Computed values

Task: estimate the PET-OMat-S (machine-learned potential) result for Co$_3$Ni [P4/nmm, no. 129].
Answer: bulk modulus K 172 GPa

Task: estimate the r2SCAN meta-GGA result for BiIn$_2$LuTe$_4$ [P2/m, no. 10] (on the lattice of LaIn2BiTe4).
Answer: bulk modulus K 24 GPa

Task: estimate the MACE-MPA-0 (machine-learned potential) result for CuY$_2$O$_4$ [I4/mmm, no. 139] (on the lattice of Ce2CuO4).
Answer: bulk modulus K 121 GPa

Q: What does r2SCAN meta-GGA give for SnZn3 [Pm-3m] (on the lattice of SnNi3)?
A: The bulk modulus K is 294 GPa.

Task: estimate the PET-OMat-S (machine-learned potential) result for CuCo$_3$Ru [R3m, no. 160].
Answer: bulk modulus K 188 GPa

Q: What does DFT (PBEsol) give for Pd$_2$CoTi$_2$Si$_4$ [P$\bar{3}$m1, no. 164] (on the lattice of Ti2CoNi2Si4)?
A: The bulk modulus K is 250 GPa.

Q: What does DFT (PBEsol) give for LiPt$_5$ [P4/mmm, no. 123] (on the lattice of Pt5Cu)?
A: The bulk modulus K is 135 GPa.

Q: What does MACE-MPA-0 (machine-learned potential) give for Fe2Pd5 [Immm]?
A: The bulk modulus K is 165 GPa.

Q: What does MACE-MPA-0 (machine-learned potential) give for Cu$_3$Co [I4/mmm, no. 139]?
A: The bulk modulus K is 141 GPa.

Task: estimate the PET-OMAD-S (machine-learned potential) result for SnCdCu$_2$Se$_3$Te [Aem2, no. 39].
Answer: bulk modulus K 56 GPa

Task: estimate the r2SCAN meta-GGA result for AlHf$_2$ [I4/mmm, no. 139].
Answer: bulk modulus K 119 GPa

Q: What does PET-MAD-S 1.6 (machine-learned potential) give for HfNb2Ta6C6 [Immm]?
A: The bulk modulus K is 213 GPa.

Q: What does DFT (PBEsol) give for Ca2YS3 [P-3m1]?
A: The bulk modulus K is 74 GPa.

Q: What does PET-OMAD-S (machine-learned potential) give for Zn$_7$Ta [Fm$\bar{3}$m, no. 225]?
A: The bulk modulus K is 111 GPa.

Task: estimate the PET-OMat-S (machine-learned potential) result for Hf3W [Immm] (on the lattice of Ta3W).
Answer: bulk modulus K 199 GPa

Task: estimate the EAM (force field) result for Co3Ni2Cu [C2/m].
Answer: bulk modulus K 169 GPa

Task: estimate the rVV10 result for C$_2$N$_2$Te$_3$ [Pnma, no. 62].
Answer: bulk modulus K 14 GPa

Task: estimate the DFT (PBEsol) result for BiGaPd$_2$Hf$_2$ [P$\bar{4}$m2, no. 115].
Answer: bulk modulus K 132 GPa

Q: What does r2SCAN meta-GGA give for MgGe$_2$ [R$\bar{3}$m, no. 166]?
A: The bulk modulus K is 60 GPa.

Task: estimate the r2SCAN meta-GGA result for SrMgGa4 [P-6m2].
Answer: bulk modulus K 51 GPa

Q: What does PET-OMAD-S (machine-learned potential) give for Al$_2$HgTe$_4$ [P$\bar{4}$2m, no. 111]?
A: The bulk modulus K is 32 GPa.

Q: What does HSE06+D3(BJ) give for S [I4/mmm, no. 139]?
A: The bulk modulus K is 26 GPa.
Measurements on S (Fddd) find a bulk modulus of 7.8 GPa (298 K).

Task: estimate the PET-OMAD-S (machine-learned potential) result for Sn$_4$Mg$_2$Se$_5$Te [P3m1, no. 156].
Answer: bulk modulus K 51 GPa

Task: estimate the MACE-MPA-0 (machine-learned potential) result for In2BP2As [Cm].
Answer: bulk modulus K 68 GPa

Q: What does DFT (PBEsol) give for Zr2CrAu [P4/mmm]?
A: The bulk modulus K is 150 GPa.

Task: estimate the PET-MAD-S 1.6 (machine-learned potential) result for Sc$_2$MgGe$_2$ [P4/mbm, no. 127].
Answer: bulk modulus K 82 GPa

Q: What does MACE-MPA-0 (machine-learned potential) give for NbMnNiAl [F-43m]?
A: The bulk modulus K is 148 GPa.

Task: estimate the DFT (PBEsol) result for CaSn2Bi2 [R-3m].
Answer: bulk modulus K 40 GPa

Task: estimate the PET-OMat-S (machine-learned potential) result for NiIr$_2$W$_3$ [P4/mmm, no. 123].
Answer: bulk modulus K 294 GPa

Task: estimate the r2SCAN meta-GGA result for Ir$_4$N [Pm$\bar{3}$m, no. 221] (remark: doubtful: two programs disagree under PBEsol).
Answer: bulk modulus K 325 GPa

Task: estimate the DFT (PBEsol) result for TiCu$_2$Ag$_2$S$_4$ [I$\bar{4}$2m, no. 121].
Answer: bulk modulus K 74 GPa

Q: What does HSEsol give for BaRu3Cu2 [P6/mmm]?
A: The bulk modulus K is 154 GPa.